Formula & Symmetry & Case & Theory & Remark & Result \\
\hline
α-tungsten monoboride & I4₁/amd, no. 141 & (112) facet & DFT-r2SCAN & - & vacuum work function 4.78 eV \\
copper beryllium gallium selenide CuBe₂GaSe₄ & I4̄2m, no. 121 & - & HSE06+D3 & - & magnetic moment per atom 0.00 μB/atom \\
GaSe grown at 600 °C (anion share 0) with Be at a doping level of 10^17.5 cm⁻³ & - & - & our DFT code (r2SCAN) & - & log₁₀ of the hole density in cm⁻³ 16.72; log10 of the solid solubility limit in atoms/cm³ 17.08; μ − μ_sat 0.137 eV \\
SrBeF4 & I41/amd & - & DFT-r2SCAN & - & theoretical minimum direct energy gap 8.45 eV \\
InP (thickness 0.7 um, dopant conc. 1E+15 cm-3) & - & - & VASP (PBE) & - & breakdown voltage (BV) 26.9 V; log10 tunnel current at BV 1.92 A/cm²; E-field for a hole avalanche coefficient β_p of 10⁴ cm⁻¹ 0.300 MV/cm \\
TON-type SiO2 with 3 CF2 bridges & - & - & r2SCAN-D4 & - & bulk modulus 27.1 GPa; host–guest binding energy for H₂O 38.6 kJ mol⁻¹ \\
Ge on GaAs at −0.5% strain, anion first & - & - & VASP (PBE) & positive if it keeps its carrier in the second material & VBO -0.244 eV; conduction-band discontinuity ΔE_C -0.229 eV \\
GdNi intermetallic & Cmcm, no. 63 & interstitial H (Hᵢ) & DFT-r2SCAN & - & binding energy E_b of one inserted H atom 0.51 eV; volume occupied by a single inserted H atom 2.2 Å^3; total magnetic moment of the cell with one extra H atom relative to the pristine cell -0.19 Bohr magnetons \\
SrAlH₄I & P1̄, no. 2 & - & r2SCAN+rVV10 & - & magnetic moment per atom 0.00 μB/atom \\
RbLuW2O8 & P-3m1 & - & DD-r2SCANH with spin-orbit coupling & - & bandgap difference (lowest direct − fundamental, DD-r2SCANH) 0.09 eV \\
10 um of 2H-AlN at a doping level of 2E16/cm3 & - & - & VASP (mBJ) & - & breakdown voltage (BV) 5380 V; critical electric field 7.56 MV/cm; log10 tunnel current at BV -8.69 A/cm²; electron drift velocity at the onset of breakdown 0.702 10⁷ cm/s \\
ThZr₃ICl₃ & Pm, no. 6 & - & optB86b-vdW & - & mass per unit volume 5.73 g cm⁻³; energy relative to competing phases 176 meV/atom; density of states at the Fermi level 0.37 per eV per atom \\